First-principles data

crystal; symmetry; system; method; remark; result
non-crystalline In–Ga–Zn oxide with [In]:[Ga]:[Zn] = 5:1:6; -; "O atom (bonded to 2 In and 2 Zn; 3.77 Å from the defect) at interstitial H (charge -1; as a hydroxyl; nearest metals Zn at 2.3 Å, Zn at 2.4 Å, Zn at 2.5 Å, In at 2.9 Å and Zn at 2.9 Å)"; DFT (r2SCAN); "not checked against measurements; a learned potential made the glass; it may ionize in a larger cell; metals trap two of the electrons, and in HSE06 such forms are almost never as stable as charge +1; includes a lasting rearrangement of the glass; without the cell's charged background, about 0.2 eV higher per unit of positive charge; with the core hole its sign may differ"; "O 1s binding energy shift in the initial-state approximation, relative to the O mean in the pristine film 0.26 eV; initial-state oxygen 1s core-electron binding energy minus that of the same atom without the defect 0.18 eV"
layered hexagonal Zn0.67Mg0.33O, held flat, with In substituted on 4.17% of cation sites and 2.08% of cation sites left vacant for charge compensation; -; zero external stress, random alloy modelled by one Zn29Mg16In2O48 SQS; DFT (r2SCAN); not checked against measurements; "lattice parameter a 3.465 Å; unit-cell parameter c 4.355 Å"
monoclinic hafnium dioxide; -; S-for-O substitution complexed with a Sr-for-Hf substitution, charge 0, on the O site with 3 Hf at 2.04 to 2.14 Å, atom: Sr with 6 O at 2.26 to 2.48 Å and 1 S at 2.72 Å, part of the defect; PBEsol ΔSCF on r2SCAN geometries; such values missed their lab check, which had only other elements; Sr 3d XPS chemical shift vs. Sr on the Hf site (q = -2) 1.00 eV
cubic strontium titanium oxide; Pm-3m, no. 221; Pt in an interstitial position; r2SCAN with HSE06 band edges; "a lower state may be missing; a further charge may be stable"; "most positive stable charge 4 e; lowest stable net charge 0.00 e"
amorphous In-Ga oxide (In:Ga = 1:1); -; "O atom (bonded to 3 In and 1 Ga; 3.61 Å from the defect) at an O vacancy holding one H (charge +1; as H on metal; the missing O was bonded to 2 In and 2 Ga; nearest metals Ga at 1.6 Å, In at 2.2 Å, In at 2.3 Å, Ga at 2.6 Å and Ga at 3.6 Å)"; DFT (r2SCAN); "not checked against measurements; a learned potential made the glass; without the cell's charged background, about 0.2 eV higher per unit of positive charge; with the core hole its sign may differ"; "O 1s binding energy shift in the initial-state approximation, relative to the O mean in the pristine film 0.29 eV; initial-state oxygen 1s core-electron binding energy minus that of the same atom without the defect -0.13 eV"
zircon-type hafnium orthosilicate; -; B-for-Si substitution complexed with a Si-on-Hf antisite defect, charge 0, spin 1/2, about C1 symmetry, nucleus: Hf with 8 O at 2.00 to 2.49 Å, 2.49 Å from the atom with the most spin; hybrid DFT (HSE06); a lower, rearranged state exists; "site spin magnetisation (Voronoi-cell integration) -0.010 electrons; spin-up minus spin-down p occupation in the atom's PAW sphere -0.001 electrons; d contribution to the site's PAW-sphere spin magnetisation -0.009 electrons"
bare α-Al2O3(0001); -; O atom (bonded to C, and to Al of the surface) of intact adsorbed COS, coverage 0.73 per nm²; HSE06 ΔSCF on r2SCAN+rVV10 geometries; not checked against measurements; O 1s XPS chemical shift referenced to the O atom bonded to C in the free COS molecule -2.50 eV
Si-O bond cleavage of SiF2-O in ring SiF2O(SiH2O) (strained-SiO2 cluster model) by H2O with H3PO4 assistance, in aqueous solution; -; 3 additional explicit H₂O, etchant at 1 mol L⁻¹, associative reaction path; ωB97M-V/SMD//B3LYP-D4; "this method missed its lab check; no saddle was found, so a constrained structure stands in for it; in ωB97M-V/SMD it lies below a neighboring minimum, so is no barrier from that side"; Gibbs free energy of the first transition state (Si-O bond formation) relative to the separated reactants at 25 °C 26.8 kJ mol⁻¹